{"formula": "(Mg, W) co-doped BaTiO3 perovskite (1 Mg and 1 W on Ti sites per 8 f.u.)", "case": "most stable configuration found, fully relaxed cell, monoclinic Cm, pseudocubic a ≤ b ≤ c, monodomain, constant strain, T = 0 K", "xc": "r2SCAN+rVV10 with PBEsol's Born charges and ε∞", "remark": "this method missed its lab check; the cell is polar, so this may be a frozen ferroelectric's response", "smallest principal static dielectric constant εs,min": 31.8, "intermediate principal component of the diagonalized static dielectric tensor": 77.4, "largest principal zero-frequency dielectric constant": 98.1}